Calculated properties

Crystal  Symmetry  System  Theory  Remark  Result
yttrium rhodium tin silicide Y₃Rh₉Sn₃Si₂  P6̄2m, hexagonal  substitutional Lu on the Y site, on 1 of 6 sublattice sites  DFT-HSE06  -  substitutional energy -0.01 eV
ordered Cs₁.₅K₀.₅S  P4̄m2, tetragonal  substitutional Sr on the Cs site (site 2 of 3), on 1 of 12 sublattice sites  SevenNet-l3i5 (machine-learned potential)  -  substitutional energy -1.09 eV
Sr2Ag2In  -  (101) film, about 9 Å thick (on the ordered crystal's own axes), with Ba for the outermost Sr  DFT-r2SCAN  -  WF 2.26 eV
TiMo₂S₃Se₃  Cm, monoclinic  substitutional Bi on the S site (next to 1 Mo and 2 Ti), on 1 of 9 sublattice sites  r2SCAN+D3(BJ)  -  substitutional energy 2.31 eV
intermetallic WMoCu₂Al₈  P312, trigonal  substitutional Zn on the Al site (next to 6 Al, 3 Cu and 3 W), on 1 of 24 sublattice sites  DFT-PBEsol  -  electronic density of states near the Fermi level (within about 0.4 eV) 0.560 states/eV per atom
intermetallic BaSrPdAg  C2, monoclinic  -  DFT-r2SCAN  -  cell length a 4.445 angstrom; cell length b 11.85 angstrom; c-axis lattice parameter 4.754 angstrom; ρ 5.826 g cm⁻³; average nearest-neighbour interatomic distance 3.088 angstrom; average bond length from Sr to its 7 closest atoms 3.346 angstrom
intermetallic La₂Ag₃Cu₂  C2/m, monoclinic  -  N12  -  electronic density of states near the Fermi level (within about 0.4 eV) 0.703 states/eV per atom
2H-TaSe₂  -  substitutional Nb on the Ta site, on 1 of 8 sublattice sites  DFT-r2SCAN  doubtful: the cells may differ in a second way, such as a distortion that only some of them made, so their differences needn't come from the stated change  electronic density of states near the Fermi level (within about 0.4 eV) 0.568 states/eV per atom
zirconium cobalt silicide Zr₃CoSi₂  Pnma, orthorhombic  (001) surface, 10.3 Å thin film  r2SCAN+rVV10  doubtful: it includes the strain energy of another functional's geometry  specific surface energy 2.12 J/m2
cubic BaSnO₃  -  substitutional Co on the Sn site, on 1 of 8 sublattice sites  DD-r2SCANH  -  calculated electronic gap between occupied and empty levels 2.624 eV; total spin magnetic moment of the cell 5 μB; largest local magnetic moment (spin contribution) 3.469 μB
ordered Sn₀.₁₈₇₅Ge₀.₈₁₂₅  Cm, monoclinic  substitutional Tl on the Sn site (site 3 of 3), on 1 of 6 sublattice sites  r2SCAN+SOC  doubtful: it includes the strain energy of another functional's geometry  substitutional energy 0.90 eV
RbLiBr2  P4/nmm  -  PET-OMat-S (machine-learned potential)  -  lowest zone-center optical phonon frequency (negative if imaginary) 26.29 cm^-1
D024 TiPt₃ (0001) surface  -  4.5 Å thin film  HSEsol  doubtful: it includes the strain energy of another functional's geometry  specific surface energy 2.18 J/m2
gold thallium sulfide AuTlS₂  P4/mbm, tetragonal  -  DFT-r2SCAN  -  enthalpy of formation -0.27 eV per atom
BaRu2Ge2  Fddd  (010) surface, 7.9 Å film  DFT-r2SCAN  -  specific surface energy 1.56 J/m2
NaIO3  Pnma  neutral Na vacancy, 40-atom cell  DFT-r2SCAN  -  calculated widest gap in the density of states around E_F 2.828 eV; calculated electronic gap between occupied and empty levels 1.071 eV